Computed values

The (10-1) surface of SrLaMgTaO6 (space group Pc) (ending in half a plane of O over O, O, SrLaMgTa, O, 2 O and O and, on the other side, ending in O over half a plane of O and O) was studied in r²SCAN, where its average surface energy of the two slab faces equals 1.43 J m-2 and its directionally averaged mean tensile surface stress f equals 0.3 N/m. The point defect V_{O}× in La₂ScTaO₇ (space group Imma, no. 74) (Wyckoff position 16j (0.19, 0.04, 0.62), O-rich limit) was studied in r²SCAN, where its formation enthalpy equals 6.82 eV.